Relaxed structures from a DFT study of an ordered monolayer of the phosphonic acid C6H7O3P (R-PO(OH)2 → RPO3* + H2, R = phenyl) on bare Ir(111)

They can include metastable forms, forms that only their symmetry keeps from distorting, and reference structures, such as a clean host or a free molecule. Many lattices were held, and may come from another functional. Learned potentials proposed many of the starting structures, and made any amorphous part.

A slab (12 C, 10 H, 24 Ir, 6 O and 2 P atoms), relaxed in rev-vdW-DF2 with the first 12 atoms held:
54
Lattice="-8.1328 0 0 0 -4.6954 0 0 0 30" pbc="T T F"
Ir -5.422 -3.13 1
Ir -2.711 -3.13 1
Ir 0 -3.13 1
Ir -6.777 -0.783 1
Ir -4.066 -0.783 1
Ir -1.355 -0.783 1
Ir -6.777 -3.913 3.213
Ir -4.066 -3.913 3.213
Ir -1.355 -3.913 3.213
Ir -5.422 -1.565 3.213
Ir -2.711 -1.565 3.213
Ir 0 -1.565 3.213
Ir -6.777 -2.358 5.443
Ir -2.711 -0.01 5.442
Ir -4.066 -2.359 5.472
Ir -1.356 -2.359 5.472
Ir -5.422 -0.012 5.472
Ir 0 -0.011 5.473
Ir -5.411 -3.141 7.633
Ir -2.712 -3.121 7.634
Ir -0.012 -3.143 7.633
Ir -6.777 -0.774 7.634
Ir -4.078 -0.794 7.633
Ir -1.344 -0.795 7.633
O -2.712 -3.224 9.683
O -8.061 -3.098 9.685
O -5.499 -3.094 9.684
O -6.775 -0.877 9.685
O -1.427 -0.75 9.687
O -3.988 -0.746 9.684
P -6.783 -2.355 10.162
P -2.705 -0.006 10.162
C -2.705 -4.692 11.946
C -6.789 -2.348 11.945
H -8.111 -4.048 12.104
H -4.029 -2.989 12.065
H -1.387 -1.699 12.112
H -5.462 -0.647 12.072
C -3.464 -3.733 12.63
C -6.034 -1.389 12.634
C -7.537 -3.298 12.652
C -1.966 -0.95 12.656
C -3.476 -3.731 14.025
C -7.535 -3.28 14.046
C -6.036 -1.382 14.029
C -1.982 -0.937 14.051
H -8.118 -4.024 14.592
H -4.063 -2.979 14.553
H -1.409 -1.686 14.599
H -5.455 -0.628 14.561
C -2.736 -4.678 14.735
C -6.788 -2.323 14.734
H -2.748 -4.672 15.829
H -6.791 -2.31 15.828

A slab (12 C, 10 H, 24 Ir, 6 O and 2 P atoms), relaxed in rev-vdW-DF2 with the first 12 atoms held:
54
Lattice="-1.3555 7.0432 0 -5.4218 0 0 0 0 30" pbc="T T F"
Ir -5.422 1.565 1
Ir -2.711 1.565 1
Ir -4.066 3.913 1
Ir -1.355 3.913 1
Ir -5.422 6.261 1
Ir -2.711 6.261 1
Ir -4.066 0.782 3.213
Ir -1.355 0.782 3.213
Ir -5.422 3.13 3.213
Ir -2.711 3.13 3.213
Ir -4.066 5.478 3.213
Ir -1.355 5.478 3.213
Ir -1.355 2.349 5.446
Ir -2.712 0.006 5.466
Ir -0.002 0.004 5.455
Ir -4.066 2.348 5.463
Ir -5.428 4.695 5.466
Ir -2.709 4.694 5.465
Ir -5.412 1.558 7.614
Ir -2.726 1.567 7.636
Ir -4.072 3.913 7.632
Ir -1.359 3.916 7.64
Ir -5.433 6.265 7.62
Ir -2.707 6.26 7.626
O -5.477 1.581 9.643
O -2.64 1.614 9.697
O -1.345 3.799 9.705
O -4.079 4.028 9.693
O -5.364 6.242 9.657
O -2.776 6.219 9.687
P -1.326 2.308 10.158
P -4.08 5.518 10.156
H -4.663 1.339 11.872
C -1.211 2.226 11.939
H -6.174 4.811 11.945
C -4.164 5.583 11.936
H -2.191 6.4 12.205
H -3.164 3.083 12.29
C -5.462 1.712 12.519
C -5.344 5.161 12.559
C -2.259 2.68 12.748
C -3.098 6.059 12.703
C -5.348 1.661 13.908
C -5.444 5.197 13.948
C -2.132 2.629 14.137
C -3.211 6.1 14.093
H -4.446 1.237 14.356
H -0.935 4.854 14.429
C -0.967 2.123 14.715
C -4.378 5.664 14.717
H -2.385 6.481 14.691
H -2.943 3.005 14.764
H -0.874 2.085 15.805
H -4.461 5.693 15.808

A slab (12 C, 10 H, 24 Ir, 6 O and 2 P atoms), relaxed in rev-vdW-DF2 with the first 12 atoms held:
54
Lattice="-8.1328 0 0 0 -4.6954 0 0 0 30" pbc="T T F"
Ir -5.422 -3.13 1
Ir -2.711 -3.13 1
Ir 0 -3.13 1
Ir -6.777 -0.783 1
Ir -4.066 -0.783 1
Ir -1.355 -0.783 1
Ir -6.777 -3.913 3.213
Ir -4.066 -3.913 3.213
Ir -1.355 -3.913 3.213
Ir -5.422 -1.565 3.213
Ir -2.711 -1.565 3.213
Ir 0 -1.565 3.213
Ir -6.777 -2.36 5.462
Ir -4.066 -2.357 5.462
Ir -1.356 -2.36 5.462
Ir -5.423 -0.013 5.462
Ir -2.711 -0.012 5.462
Ir 0 -0.009 5.463
Ir -8.132 -3.138 7.63
Ir -5.424 -3.134 7.629
Ir -2.71 -3.133 7.63
Ir -6.776 -0.787 7.63
Ir -4.068 -0.791 7.63
Ir -1.357 -0.785 7.629
O -5.345 -3.185 9.68
O -2.784 -3.18 9.683
O -8.132 -3.054 9.685
O -6.855 -0.838 9.681
O -1.283 -0.832 9.682
O -4.069 -0.706 9.684
P -4.062 -3.923 10.161
P -0.007 -1.575 10.161
C -4.064 -3.922 11.945
C -0.014 -1.573 11.945
H -1.335 -4.566 12.081
H -6.828 -3.279 12.094
H -2.744 -2.219 12.094
H -5.388 -0.929 12.081
C -3.325 -2.961 12.646
C -7.397 -2.527 12.646
C -0.762 -0.614 12.639
C -4.824 -0.178 12.639
C -3.344 -2.958 14.041
C -7.402 -2.518 14.04
C -0.763 -0.616 14.034
C -4.839 -0.164 14.033
H -1.347 -4.561 14.57
H -6.826 -3.269 14.582
H -2.769 -2.206 14.582
H -5.425 -0.911 14.569
C -4.1 -3.904 14.734
C -0.019 -1.566 14.734
H -4.114 -3.898 15.828
H -0.023 -1.566 15.828

A slab (12 C, 10 H, 28 Ir, 6 O and 2 P atoms), relaxed in rev-vdW-DF2 with the first 14 atoms held:
58
Lattice="-9.4882 -2.3477 0 0 -4.6954 0 0 0 30" pbc="T T F"
Ir -6.777 -5.478 1
Ir -4.066 -5.478 1
Ir -8.133 -3.13 1
Ir -5.422 -3.13 1
Ir -2.711 -3.13 1
Ir 0 -3.13 1
Ir -1.355 -0.783 1
Ir -8.133 -6.261 3.213
Ir -6.777 -3.913 3.213
Ir -4.066 -3.913 3.213
Ir -1.355 -3.913 3.213
Ir -5.422 -1.565 3.213
Ir -2.711 -1.565 3.213
Ir 0 -1.565 3.213
Ir -8.145 -4.692 5.436
Ir -5.41 -4.692 5.436
Ir -0.003 -4.693 5.447
Ir -6.777 -2.359 5.437
Ir -4.062 -2.346 5.447
Ir -2.704 -4.695 5.482
Ir -1.361 -2.347 5.481
Ir -9.471 -5.467 7.638
Ir -6.777 -5.473 7.567
Ir -4.085 -5.468 7.639
Ir -8.1 -3.142 7.637
Ir -5.455 -3.142 7.637
Ir -2.708 -3.132 7.651
Ir -1.36 -0.782 7.651
O -9.413 -5.564 9.699
O -4.14 -5.565 9.7
O -8.145 -3.089 9.701
O -5.407 -3.091 9.702
O -2.829 -3.07 9.706
O -1.235 -0.722 9.707
P -4.127 -2.35 10.18
P -9.425 -2.349 10.179
C -9.394 -2.326 11.963
C -4.156 -2.326 11.964
H -7.98 -3.95 12.117
H -5.567 -3.953 12.122
H -1.319 -3.039 12.086
H -2.747 -0.689 12.085
C -3.364 -1.393 12.65
C -0.7 -3.742 12.65
C -8.582 -3.223 12.669
C -4.966 -3.224 12.672
C -0.675 -3.711 14.043
C -3.388 -1.36 14.043
C -8.564 -3.183 14.063
C -4.983 -3.183 14.066
H -2.781 -5.319 14.573
H -7.947 -3.894 14.616
H -5.599 -3.893 14.621
H -1.283 -2.977 14.575
C -9.349 -6.95 14.749
C -4.2 -2.251 14.751
H -9.329 -6.921 15.842
H -4.218 -2.221 15.843

A slab (12 C, 10 H, 28 Ir, 6 O and 2 P atoms), relaxed in rev-vdW-DF2 with the first 14 atoms held:
58
Lattice="-5.4218 -4.6954 0 1.3555 -7.0432 0 0 0 30" pbc="T T F"
Ir -4.066 -10.174 1
Ir -2.711 -7.826 1
Ir 0 -7.826 1
Ir -4.066 -5.478 1
Ir -1.355 -5.478 1
Ir -2.711 -3.13 1
Ir 0 -3.13 1
Ir -4.066 -8.608 3.213
Ir -1.355 -8.608 3.213
Ir -2.711 -6.261 3.213
Ir 0 -6.261 3.213
Ir -4.066 -3.913 3.213
Ir -1.355 -3.913 3.213
Ir 0 -1.565 3.213
Ir -4.072 -7.058 5.438
Ir 1.346 -7.043 5.436
Ir -2.694 -4.693 5.448
Ir 0.001 -4.699 5.446
Ir -2.706 -9.401 5.459
Ir -1.355 -7.042 5.465
Ir -1.345 -2.353 5.472
Ir -4.055 -10.207 7.609
Ir -2.717 -7.807 7.604
Ir -4.066 -5.484 7.584
Ir 0.022 -7.838 7.656
Ir -1.378 -5.473 7.658
Ir -2.721 -3.153 7.661
Ir 0.017 -3.111 7.668
O -4.115 -10.205 9.628
O -2.662 -7.815 9.621
O -0.102 -7.908 9.73
O -1.254 -5.407 9.73
O 0.077 -3.238 9.755
O -2.78 -3.038 9.751
P -1.432 -8.589 10.182
P 0.078 -4.731 10.185
H 1.021 -6.95 11.675
H -2.372 -6.366 11.661
C -1.672 -8.395 11.945
C 0.3 -4.927 11.95
C -2.152 -7.149 12.391
C 0.778 -6.172 12.403
H -2.506 -3.372 12.5
H -0.254 -2.915 12.503
C -1.441 -9.426 12.86
C 0.038 -3.904 12.866
C -2.339 -6.929 13.752
C 0.93 -6.398 13.768
H -2.705 -5.958 14.098
H -0.063 -0.326 14.118
C -1.609 -9.188 14.226
C 0.172 -4.148 14.234
C -2.046 -7.94 14.671
C 0.604 -5.396 14.685
H -0.04 -3.348 14.949
H -2.781 -2.951 14.941
H -2.183 -7.761 15.741
H 0.709 -5.58 15.757

A slab (12 C, 10 H, 28 Ir, 6 O and 2 P atoms), relaxed in rev-vdW-DF2 with the first 14 atoms held:
58
Lattice="-9.4882 -2.3477 0 0 -4.6954 0 0 0 30" pbc="T T F"
Ir -6.777 -5.478 1
Ir -4.066 -5.478 1
Ir -8.133 -3.13 1
Ir -5.422 -3.13 1
Ir -2.711 -3.13 1
Ir 0 -3.13 1
Ir -1.355 -0.783 1
Ir -8.133 -6.261 3.213
Ir -6.777 -3.913 3.213
Ir -4.066 -3.913 3.213
Ir -1.355 -3.913 3.213
Ir -5.422 -1.565 3.213
Ir -2.711 -1.565 3.213
Ir 0 -1.565 3.213
Ir -8.125 -4.696 5.433
Ir -1.364 -2.349 5.433
Ir -0.001 -0.009 5.427
Ir -5.416 -4.698 5.473
Ir -2.714 -4.695 5.466
Ir -4.073 -2.351 5.473
Ir -6.774 -2.348 5.464
Ir -6.798 -5.48 7.638
Ir -4.064 -5.48 7.648
Ir -8.164 -3.122 7.633
Ir -5.427 -3.134 7.648
Ir -2.694 -3.132 7.638
Ir -0.001 -3.139 7.57
Ir -1.328 -0.776 7.634
O -3.948 -5.538 9.704
O -6.852 -5.391 9.702
O -8.123 -3.172 9.698
O -5.545 -3.189 9.705
O -2.64 -3.043 9.703
O -1.37 -0.823 9.699
P -6.843 -3.909 10.179
P -2.65 -1.562 10.18
C -6.876 -3.925 11.964
C -2.621 -1.577 11.964
H -5.459 -5.554 12.097
H -1.208 -4.646 12.113
H -4.034 -3.21 12.093
H -8.293 -2.303 12.109
C -6.081 -4.85 12.656
C -7.69 -3.025 12.664
C -3.416 -2.504 12.654
C -1.811 -0.674 12.666
C -6.107 -4.874 14.05
C -3.395 -2.526 14.048
C -7.709 -3.058 14.059
C -1.797 -0.707 14.061
H -5.495 -5.603 14.585
H -1.182 -4.688 14.612
H -4.007 -3.255 14.582
H -8.327 -2.345 14.608
C -6.923 -3.981 14.75
C -2.584 -1.63 14.751
H -6.942 -4.004 15.843
H -2.569 -1.651 15.844

A slab (12 C, 10 H, 32 Ir, 6 O and 2 P atoms), relaxed in rev-vdW-DF2 with the first 16 atoms held:
62
Lattice="-8.1328 4.6954 0 -2.7109 -4.6954 0 0 0 30" pbc="T T F"
Ir -2.711 -3.13 1
Ir -6.777 -0.783 1
Ir -4.066 -0.783 1
Ir -1.355 -0.783 1
Ir -8.133 1.565 1
Ir -5.422 1.565 1
Ir -2.711 1.565 1
Ir -6.777 3.913 1
Ir -5.422 -1.565 3.213
Ir -2.711 -1.565 3.213
Ir -9.488 0.783 3.213
Ir -6.777 0.783 3.213
Ir -4.066 0.783 3.213
Ir -1.355 0.782 3.213
Ir -8.133 3.13 3.213
Ir -5.422 3.13 3.213
Ir -6.767 -2.346 5.447
Ir -4.073 -2.345 5.448
Ir -5.419 -0.01 5.447
Ir -9.478 2.35 5.447
Ir -6.783 2.351 5.447
Ir -8.129 4.685 5.447
Ir -8.13 -0.001 5.452
Ir -2.709 -0.002 5.452
Ir -2.709 -3.131 7.574
Ir -6.764 -0.792 7.645
Ir -4.08 -0.791 7.647
Ir -1.341 -0.791 7.645
Ir -8.132 1.58 7.646
Ir -5.42 1.564 7.575
Ir -5.421 -3.118 7.65
Ir -6.787 3.906 7.651
O -9.408 -0.733 9.721
O -6.846 -0.743 9.719
O -3.998 -0.749 9.715
O -1.426 -0.747 9.719
O -8.123 1.49 9.712
O -2.709 1.472 9.719
P -8.122 0.011 10.192
P -2.714 -0.013 10.192
C -8.119 0.03 11.976
C -2.722 -0.017 11.977
H -3.353 -4.11 12.117
H -4.79 -0.639 12.118
H -8.594 2.138 12.101
H -4.911 2.619 12.134
C -7.851 -1.156 12.679
C -3.893 -0.351 12.674
C -1.553 0.337 12.67
C -8.402 1.22 12.664
C -7.869 -1.147 14.074
C -3.891 -0.324 14.07
C -1.562 0.36 14.065
C -8.42 1.217 14.06
H -3.364 -4.059 14.605
H -4.802 -0.587 14.614
H -8.638 2.144 14.597
H -4.948 2.626 14.621
C -8.155 0.038 14.762
C -2.73 0.032 14.763
H -8.17 0.04 15.855
H -2.733 0.052 15.856

A slab (12 C, 10 H, 32 Ir, 6 O and 2 P atoms), relaxed in rev-vdW-DF2 with the first 16 atoms held:
62
Lattice="-6.7773 -2.3477 0 1.3555 -7.0432 0 0 0 30" pbc="T T F"
Ir -5.422 -7.826 1
Ir -2.711 -7.826 1
Ir -4.066 -5.478 1
Ir -1.355 -5.478 1
Ir -5.422 -3.13 1
Ir -2.711 -3.13 1
Ir 0 -3.13 1
Ir -1.355 -0.783 1
Ir -4.066 -8.608 3.213
Ir -5.422 -6.261 3.213
Ir -2.711 -6.261 3.213
Ir 0 -6.261 3.213
Ir -4.066 -3.913 3.213
Ir -1.355 -3.913 3.213
Ir -2.711 -1.565 3.213
Ir 0 -1.565 3.213
Ir -4.082 -7.034 5.441
Ir -1.356 -7.035 5.442
Ir 1.351 -7.04 5.449
Ir -5.421 -4.686 5.442
Ir -2.714 -4.693 5.449
Ir -0.007 -4.699 5.442
Ir -4.075 -2.353 5.442
Ir -1.372 -2.339 5.441
Ir -5.422 -7.799 7.646
Ir -2.713 -7.827 7.575
Ir -4.089 -5.492 7.648
Ir -1.353 -5.482 7.635
Ir -5.419 -3.133 7.638
Ir -2.712 -3.104 7.649
Ir -0.001 -3.129 7.576
Ir -1.379 -0.797 7.648
O -5.408 -7.896 9.711
O -3.988 -5.453 9.711
O -1.435 -5.438 9.707
O -2.694 -3.208 9.718
O -5.507 -3.078 9.711
O -1.282 -0.756 9.715
P 1.341 -7.028 10.187
P -2.713 -4.691 10.187
C 1.337 -7.027 11.971
C -2.703 -4.701 11.971
H -4.771 -7.323 12.132
H -1.641 -6.586 12.087
H -3.759 -2.819 12.137
H -0.707 -2.037 12.092
C -5.049 -8.229 12.679
C -2.112 -5.777 12.652
C -3.302 -3.65 12.682
C -0.394 -1.152 12.655
C -2.118 -5.793 14.047
C -0.375 -1.169 14.05
C -5.032 -8.257 14.074
C -3.303 -3.677 14.076
H -4.728 -7.364 14.627
H -1.646 -6.623 14.578
H -3.775 -2.862 14.63
H -0.669 -2.077 14.582
C -2.712 -4.745 14.757
C -6.759 -2.376 14.757
H -6.744 -2.392 15.85
H -2.713 -4.761 15.85

A slab (12 C, 10 H, 32 Ir, 6 O and 2 P atoms), relaxed in rev-vdW-DF2 with the first 16 atoms held:
62
Lattice="-2.7109 9.3909 0 -5.4218 0 0 0 0 30" pbc="T T F"
Ir -5.422 1.565 1
Ir -2.711 1.565 1
Ir -4.066 3.913 1
Ir -1.356 3.913 1
Ir -5.422 6.261 1
Ir -2.711 6.261 1
Ir -6.777 8.608 1
Ir -4.066 8.608 1
Ir -4.066 0.782 3.213
Ir -1.355 0.782 3.213
Ir -5.422 3.13 3.213
Ir -2.711 3.13 3.213
Ir -6.777 5.478 3.213
Ir -4.066 5.478 3.213
Ir -5.422 7.826 3.213
Ir -2.711 7.826 3.213
Ir -5.422 0.004 5.447
Ir -4.075 2.353 5.446
Ir -1.349 2.353 5.446
Ir -5.423 4.687 5.445
Ir -2.712 4.694 5.45
Ir -6.787 7.048 5.444
Ir -4.06 7.048 5.443
Ir -5.423 9.382 5.442
Ir -2.712 1.564 7.578
Ir -5.424 6.263 7.58
Ir -2.712 6.271 7.64
Ir -6.755 8.6 7.649
Ir -4.092 8.598 7.645
Ir -5.423 1.58 7.658
Ir -4.08 3.902 7.654
Ir -1.344 3.905 7.654
O -5.42 1.477 9.731
O -3.999 3.956 9.728
O -1.428 3.968 9.727
O -2.714 6.18 9.704
O -6.842 8.667 9.712
O -4.017 8.667 9.708
P -2.719 4.701 10.196
P -2.722 9.379 10.191
C -2.722 4.757 11.979
C -2.725 9.324 11.975
H -3.604 1.08 12.147
H -6.333 5.947 12.058
H -4.54 8.156 12.088
H -4.542 3.607 12.177
C -1.698 5.455 12.638
C -4.399 0.555 12.686
C -3.745 4.134 12.708
C -3.742 8.639 12.658
C -1.698 5.521 14.03
C -4.385 0.498 14.079
C -3.733 4.204 14.102
C -3.717 8.584 14.051
H -6.325 6.065 14.547
H -3.577 0.983 14.631
H -4.506 8.049 14.586
H -4.53 3.721 14.672
C -2.712 4.895 14.761
C -2.688 9.208 14.761
H -2.709 4.95 15.853
H -2.673 9.161 15.853
